Sm2W3Si4 (P21/c, no. 14) | DFT-r2SCAN | G: 104 GPa | E-modulus: 259 GPa
Ag2CdSiTe3Se (Cm) | r2SCAN+rVV10 | G: 14 GPa | E-modulus: 38 GPa
Bi2TeS2 (R3m, no. 160) | DFT-r2SCAN | G: 15 GPa | E-modulus: 37 GPa
ZrZnGe2 (P4/nmm, no. 129) | DFT-r2SCAN | G: 72 GPa | E-modulus: 177 GPa